Calculations on gaseous TaO2(OH)⁺ (doublet, cation of: hydroxodioxotantalum) with ωB97X-D3(BJ) yield a maximum Hirshfeld spin population on a single terminal O atom bonded to the central Ta of 0.87 and an unpaired spin population on the hydroxyl ligand from Hirshfeld analysis of 0.00.